RhPt5 [P4/mmm]; PET-MAD-S 1.6 (machine-learned potential); bulk modulus 221 GPa
Ti4NiGe3 [I4/mcm]; PET-OMat-S (machine-learned potential); bulk modulus 139 GPa
In2Al2PSbAs2 [Cmm2]; HSE06; bulk modulus 65 GPa
Mg4IrPtIn2 [P-6m2]; PBEsol; bulk modulus 92 GPa
TiMn2Ga5 [I4/mmm]; r2SCAN; bulk modulus 97 GPa
Ag3CuIn3 [P6_3/mmc]; PET-OMAD-S (machine-learned potential); bulk modulus 72 GPa
Na3TaS4 [I-42m]; PBEsol; bulk modulus 24 GPa
Be6Mn8Si6O24SeS [P23]; PBEsol (remark: not the ground state); bulk modulus 123 GPa
Ta2RuCo3Ni2 [Cmmm]; r2SCAN; bulk modulus 236 GPa
ZnSiAsP [I2_12_12_1]; PBEsol; bulk modulus 83 GPa
MgCdRh8Zn4Ge2 [I4/mmm]; PET-OMat-S (machine-learned potential); bulk modulus 160 GPa
ordered NiGe0.25Si0.75 [Pmn2_1]; PBEsol; bulk modulus 177 GPa
Fe12CoNiPt2 [I4/mmm]; PET-OMat-S (machine-learned potential); bulk modulus 164 GPa
RbScTe2 [P6_3/mmc]; MACE-MPA-0+D3(BJ) (machine-learned potential); bulk modulus 33 GPa
Ru4Ni3 [C2/m]; PET-OMat-S (machine-learned potential); bulk modulus 247 GPa
ordered Mo2.5W0.5Si [P-4m2]; r2SCAN; bulk modulus 270 GPa
Ta2NbWC2 [P3m1]; PBEsol; bulk modulus 277 GPa
ZnCd2Hg4STe6 [Cm]; PET-MAD-S 1.6 (machine-learned potential); bulk modulus 42 GPa
InGaAlSb3 [Amm2]; PET-OMat-S (machine-learned potential); bulk modulus 40 GPa
La2Co4SiGeN2 [Amm2]; r2SCAN; bulk modulus 147 GPa
BaSrCa2Zn2N4 [Amm2]; LDA; bulk modulus 82 GPa
TaMnCoGa [F-43m]; MACE-MPA-0 (machine-learned potential); bulk modulus 205 GPa
TaNbW4Mo2 [P-4m2]; SevenNet-l3i5 (machine-learned potential); bulk modulus 272 GPa
ordered PtSe0.5S0.5 [P4/mmm]; PBEsol; bulk modulus 164 GPa